Simulation summary

rev-vdW-DF2 run on NHN(ads) on nitrogen-terminated ε-TaN(10-11) finished: smallest bond length between N of the adsorbate and Ta of the surface = 2.13 Å, r(N–N) within the adsorbate = 1.44 Å, N-H bond length of the adsorbed species = 1.03 Å
transition-state theory on rev-vdW-DF2//r²SCAN+rVV10 run on bare Mo(110), hexamethyldisilazane adsorbed, 1.12 nm² cell (remark: this method missed its lab check on desorption) finished: kB T² d ln k_des/dT for molecular desorption at 250 °C = 0.85 eV, log10 of the molecular desorption rate constant in s⁻¹ at 150 °C = 9.4, log10 of the molecular desorption rate constant in s⁻¹ at 250 °C = 11.3, log10 of the molecular desorption rate constant in s⁻¹ at 350 °C = 12.6